Calculated properties

r2SCAN predicts that the Ca4LaO5 (100) surface (I4/m, #87) has a surface formation energy of 0.77 J/m².
r2SCAN+rVV10 gives Al2TeO6 (P42/mnm) an EST(h⁺) of 0.02 eV and a depth of the in-gap state of the self-trapped hole of 0.75 eV.
PBEsol predicts that Si: the Si(001) surface with 2 B, 1 Si and 3 H added, structure 5ccaff has an energy difference ΔE with respect to the starting configuration of -5.38 eV.
r2SCAN+rVV10 predicts that RbLuSe2 (R-3m, #166) has a formation enthalpy of -1.97 eV atom⁻¹.
r2SCAN predicts that the LaAgO2 (01-12) surface (R-3m, #166) has a surface formation energy of 0.57 J/m².
rev-vdW-DF2 predicts that yttrium oxybromide (YOBr) (P4/nmm, #129) has a mass per unit volume of 5.02 g/cc.
r2SCAN predicts that Ba2Be4Al2O9 (P3) has a formation enthalpy of -3.03 eV atom⁻¹.
r2SCAN gives C14 HfAl2 (P63/mmc, #194) a formation enthalpy of -0.51 eV atom⁻¹.
r2SCAN gives Ni2Pu3B2N3 (I4/mmm, #139) a volume of 12.4 A^3/atom.
r2SCAN+rVV10 gives the RaSrSbH (001) surface (P4/nmm, #129) a surface formation energy of 0.35 J/m².
HSE06 gives KSiHS (Pnma, #62) a computed band gap of 2.08 eV.
r2SCAN gives CuAlGe (R-3m) a mass per unit volume of 5.61 g/cc, an E_compound − E_competing phases of 127 meV per atom, a cohesive energy Ec of 3.82 eV atom⁻¹ and a N(EF) of 0.30 per eV per atom.
r2SCAN gives Li5O2(OH) (P21/m, #11) a volume of 8.1 A^3/atom.
r2SCAN+rVV10 predicts that the KAcRh4As4 (001) surface (P4/mmm, #123) has a work function φ of 1.49 eV.
r2SCAN gives GaN doped to 10^17.4 cm⁻³ with magnesium, grown at 1100 °C in 10^0 bar of hydrogen with the anion chemical potential a fraction 1 of the way from the anion-poor to the anion-rich limit, and subsequently annealed at 1100 °C (remark: hydrogen from H2 or its compound with the anion, whichever gives it the lower chemical potential) a Fermi energy at room temperature of 0.196 eV and an acceptor ionization energy EA of 0.218 eV.
PBEsol predicts that an isolated Tl atom in bulk Cu at a temperature of 245 °C has an Eb(solute–vacancy) of 0.407 eV and a solute-induced relaxation volume of 11.5 Å3.